Simulation summary

| Formula | Space group | Theory | Mixing enthalpy with respect to P3m1 GaSF and P3m1 AlSF [meV atom⁻¹] |
|---|---|---|---|
| GaAlS₂F₂ | #6 | r²SCAN+rVV10 | 0.781 |